First-principles data

ordered Ga$_{0.5}$Al$_{0.5}$Sb (No. 115), Pt$_{\mathrm{Ga}}$ center, ordered alloy; HSE; distance between Pt and its nearest neighbor Sb in the -2 charge state: 2.58 angstrom; Pt off-site displacement, q = -2: 0.07 angstrom